Simulation summary

Al₃PSe₃ [#36] was studied in r²SCAN, where its shear modulus of elasticity equals 32 GPa and its E equals 81 GPa.